First-principles data

| Crystal | System | Theory | Remark | Result |
|---|---|---|---|---|
| amorphous SiO<sub>2</sub> surface with 1.4 free OH/nm² | etch step (*O)SiF3 + HF(g) → *OH + SiF4(g) (HF breaking the last Si-O back bond, with a neighbouring group of the surface as the proton's relay; once the site has reacted with 2 HF), at the Si that starts bonded to F at 1.56, F at 1.57, F at 1.58 and O at 1.59 Å, whose 1.59 Å bond breaks, 1.45 nm² cell | transition-state theory on r²SCAN+rVV10 | this method missed its lab check on barriers; a lower path may exist; one patch of a glass that a learned potential made; one site of one small amorphous model; the surface is metastable, as it has a lower form | log₁₀[r(1 Torr, 25 °C)/s⁻¹] for reaction from the gas phase (r per free site) -21.3; log₁₀[r(1 Torr, 250 °C)/s⁻¹] for reaction from the gas phase (r per free site) -11.2; log₁₀[r(1 Torr, 600 °C)/s⁻¹] for reaction from the gas phase (r per free site) -5.8; log10(k/s⁻¹) for barrier crossing from the adsorbed state at 25 °C -18.9; log10(k/s⁻¹) for barrier crossing from the adsorbed state at 250 °C -5.7; log10(k/s⁻¹) for barrier crossing from the adsorbed state at 600 °C 1.4 |
| otherwise H-terminated Si(110) | reaction SiH4(g) → SiH3* + H* (dissociative adsorption) at two bonded surface atoms (bare Si and bare Si), 1.25 nm² cell | transition-state theory on RPBE//r²SCAN+rVV10 | r2SCAN+rVV10 missed its lab check on barriers | log10 of the gas-surface reaction rate in s⁻¹ per free site at a reactant gas pressure of 1 Torr and 400 °C -1.6; log10 of the gas-surface reaction rate in s⁻¹ per free site at a reactant gas pressure of 1 Torr and 600 °C -0.6; log10 of the gas-surface reaction rate in s⁻¹ per free site at a reactant gas pressure of 1 Torr and 800 °C 0.1; log10 of the gas-surface reaction rate in s⁻¹ per free site at a reactant gas pressure of 1 Torr and 1000 °C 0.6 |